{"formula": "Sc3InGa2N6", "sg": "No. 8", "case": "Pb dopant on an In site, 1 in every 4 substituted", "xc": "PBEsol", "ΔE_sub [eV]": 2.72}
{"formula": "ordered MoSe0.5Te1.5", "sg": "No. 156", "case": "As dopant on a Se site, 1 in every 4 substituted", "xc": "r2SCAN+D3(BJ)", "ΔE_sub [eV]": 1.18}
{"formula": "ordered Mg0.75Zn0.25S", "sg": "No. 221", "case": "Al dopant on a Zn site, 1 in every 4 substituted", "xc": "PBEsol", "remark": "doubtful", "ΔE_sub [eV]": -0.97}
{"formula": "ordered Ba1.5Sr0.5H3NSe6", "sg": "No. 174", "case": "P dopant on a Se site (2-fold site), 1 in every 12 substituted", "xc": "PET-OMat-S+D3(BJ) (machine-learned potential)", "ΔE_sub [eV]": 0.72}
{"formula": "Ge3Si5", "sg": "R3m", "case": "Al substituting for Ge (site 2 of 3), 1 in 12", "xc": "r2SCAN", "ΔE_sub [eV]": 0.76}
{"formula": "CsCl-type NiMn", "case": "Pt dopant on a Ni site, 1 in every 16 substituted", "xc": "PET-OMat-S (machine-learned potential)", "ΔE_sub [eV]": -0.52}
{"formula": "L12 AuCu3", "sg": "Pm-3m", "case": "Cd substituting for Au, 1 in 8", "xc": "PET-OMat-S (machine-learned potential)", "ΔE_sub [eV]": 0.53}
{"formula": "Cd5HgS3Te3", "sg": "No. 156", "case": "Bi dopant on a Te site (site 2 of 3), 1 in every 9 substituted", "xc": "PET-OMat-S (machine-learned potential)", "ΔE_sub [eV]": 1.77}